## single Ru adatom on the Mo(110) surface whose outermost layer is one-quarter Sb
PBEsol results
remark: the same calculation in r2SCAN+rVV10 missed its lab check on metal adatoms; the adatom is partly embedded, or the surface buckles under it; the added element's arrangement is assumed
E<sub>ads</sub> (vs. isolated atom, negative = bound): -6.175 eV

## amorphous SiO2 with 4.1 OH per nm², MoO2Cl2 adsorbed on a full inhibitor layer of trimethoxy(propyl)silane (bound by Si(nPr)(OMe)3 + H* → SiC5H13O2* + CH4O; 2.8 per nm²), 1.45 nm² cell, gas at 10 Pa
transition-state theory on HSE06-D3(BJ)//r2SCAN+rVV10 results
remark: not checked against measurements; one patch of a glass that a learned potential made; the slab has a lower form; with estimated vibrations
log10 of the equilibrium fractional coverage of the molecular (non-dissociated) precursor state at 400 °C, ignoring its reactions: -9.8

## gas-phase dissociation Ru(PhEt)(dmbd) → Ru(dmbd) + PhEt, PhEt: ethylbenzene, dmbd: 2,3-dimethylbutadiene
PBE0-D3(BJ)//ωB97X-D3(BJ) results
remark: not checked against measurements
bond cleavage energy at 0 K: 3.11 eV

## sandwich of non-crystalline HfO<sub>2</sub> between TiN(001) slabs (oxygen content raised by 5.2 atoms per nm²), interstitial B (2.4 Å into the amorphous HfO2 from the electrode's outer plane; nearest its centre are B at 0.0 Å, O at 1.4 Å and O at 1.4 Å) in a stack
PBEsol on r2SCAN geometries results
remark: atoms' shifts narrowly missed their lab check; one small model of the interface; the stack has a lower, rebuilt form; includes a wider rearrangement of the stack
defect-induced Ti 2p core-level binding energy shift (initial-state approximation, single atom at 3.0 Å from the defect centre, lower-valued of 2 groups there): -0.41 eV
defect-induced chemical shift of the titanium 2p binding energy (initial state, one atom, higher-valued of 2 environments at 3.0 Å from the defect centre): 0.49 eV
defect-induced initial-state ΔE<sub>B</sub>(O 1s) for one atom at a distance of 3.0 Å from the defect center: 0.51 eV
defect-induced initial-state ΔE<sub>B</sub>(Hf 4f) for one atom at a distance of 3.0 Å from the defect center: 0.01 eV
defect-induced initial-state ΔE<sub>B</sub>(O 1s) for one atom at a distance of 3.1 Å from the defect center: 0.15 eV
defect-induced initial-state ΔE<sub>B</sub>(Hf 4f) for one atom at a distance of 3.2 Å from the defect center: -0.17 eV